DFT results

Calculations on Nb3Sb2Te5 (space group I-43m) (at 300 K) with r2SCAN meta-GGA yield a frequency below which heat is carried (50%) of 49 cm-1 and a frequency below which heat is carried (90%) of 97 cm-1.
With r2SCAN meta-GGA, we obtain for LiLa(CN2)2 (space group P21/m) (at 600 K) a frequency below which heat is carried (50%) of 64 cm-1 and a frequency below which heat is carried (90%) of 199 cm-1.
Calculations on SmMoO4Cl (space group C2/m) (at 300 K) with r2SCAN meta-GGA yield a frequency below which heat is carried (50%) of 42 cm-1 and a frequency below which heat is carried (90%) of 174 cm-1.
With r2SCAN+rVV10, we obtain for Pt2Te3 (space group R-3m) (at 300 K) a frequency below which heat is carried (50%) of 56 cm-1 and a frequency below which heat is carried (90%) of 92 cm-1.
Calculations on SmMg2H7 (space group P4_12_12) (at 300 K) with r2SCAN meta-GGA yield a frequency below which heat is carried (50%) of 57 cm-1 and a frequency below which heat is carried (90%) of 306 cm-1.
With r2SCAN meta-GGA, we obtain for BaSrMgSi2O7 (space group P2_1) (at 600 K) a frequency below which heat is carried (50%) of 49 cm-1 and a frequency below which heat is carried (90%) of 476 cm-1.
Calculations on chalcopyrite BeSnN2 (at 300 K) with r2SCAN meta-GGA yield a frequency below which heat is carried (50%) of 82 cm-1 and a frequency below which heat is carried (90%) of 175 cm-1.
With r2SCAN meta-GGA, we obtain for BaTiGe2O7 (space group C2) (at 300 K) a frequency below which heat is carried (50%) of 74 cm-1 and a frequency below which heat is carried (90%) of 286 cm-1.
With r2SCAN+rVV10, we obtain for Cu2CdSnTe3S (space group Cm) (at 300 K) a frequency below which heat is carried (50%) of 27 cm-1 and a frequency below which heat is carried (90%) of 62 cm-1.
With r2SCAN meta-GGA, we obtain for HgP2 (space group Pna2_1) (at 300 K) a frequency below which heat is carried (50%) of 25 cm-1 and a frequency below which heat is carried (90%) of 143 cm-1.
Calculations on MgCdSe2 (space group Pc) (at 300 K) with r2SCAN+rVV10 yield a frequency below which heat is carried (50%) of 30 cm-1 and a frequency below which heat is carried (90%) of 84 cm-1.
Calculations on Al2Te5 (space group I4/m) (at 300 K) with r2SCAN+rVV10 yield a frequency below which heat is carried (50%) of 32 cm-1 and a frequency below which heat is carried (90%) of 91 cm-1.
Calculations on BeCdGe2P4 (space group I-4) (at 600 K) with r2SCAN meta-GGA yield a frequency below which heat is carried (50%) of 47 cm-1 and a frequency below which heat is carried (90%) of 115 cm-1.
With r2SCAN meta-GGA, we obtain for Rb2NaRhF6 (space group Fm-3m) (at 300 K) a frequency below which heat is carried (50%) of 51 cm-1 and a frequency below which heat is carried (90%) of 104 cm-1.
Calculations on LaNiTeO6 (space group C2) (at 600 K) with r2SCAN+U yield a frequency below which heat is carried (50%) of 64 cm-1 and a frequency below which heat is carried (90%) of 237 cm-1.
Calculations on Mg3CdO4 (space group Pmn2_1) (at 600 K) with r2SCAN meta-GGA yield a frequency below which heat is carried (50%) of 56 cm-1 and a frequency below which heat is carried (90%) of 273 cm-1.